Calculated properties

ordered KIn₀.₅Al₀.₅Sn₂ (Cc), (111) facet | r2SCAN+rVV10 (remark: may be polar) | surface formation energy: 0.62 J m-2
Zn2AsBr (I-42d) | HSE06+D3 | enthalpy of formation: -0.44 eV atom⁻¹